First-principles data

1. (Ca, Hf) co-substituted perovskite BaTiO3 (1 Ca on Ba sites and 1 Hf on Ti sites per 8 formula units), one special quasirandom structure, stress-free, space group R3m: r2SCAN+rVV10 (remark: not checked against measurements) avg. bond distance for Ba 2.840 Å, shortest Ba bond length 2.751 Å, effective co-ordination number of barium 11.9, maximum displacement d_max of Ba from its ideal site 0.11 Å, avg. bond distance for Ca 2.669 Å, shortest Ca bond length 2.475 Å